DFT results

Crystal & Space group & Case & Theory & Result \\
\hline
zirconia & Pca2₁ & - & r²SCAN & energy relative to the fluorite structure -38.91 meV/atom \\
Al₂PCl & R-3m & on the lattice of In2PCl & GGA-PBEsol & lowest optical phonon at the zone centre (negative if imaginary) -119.0 cm⁻¹ \\
thortveitite-type manganese pyrovanadate & - & -1.5% uniaxial strain along [100] & r²SCAN & net magnetic moment 0.9 μB/atom \\
InAlN2 & P4/mmm & - & SCAN & volume 11 Å³/atom \\